Calculated properties

With r2SCAN, we obtain for intermetallic MgGa₂ (space group P-62m, no. 189) a mass density of 4.884 g/cm3, a nearest-neighbor distance averaged over all atoms of 2.929 angstrom, a lattice parameter a of 5.155 angstrom, a length of lattice vector c of 4.838 angstrom and an average distance from the Ga site to its 12 nearest neighbors of 2.969 angstrom. Calculations on intermetallic WMnFeAl (space group F-43m, no. 216) with optB88-vdW (remark: without LO-TO splitting) yield a top zone-centre optical mode of 340 1/cm.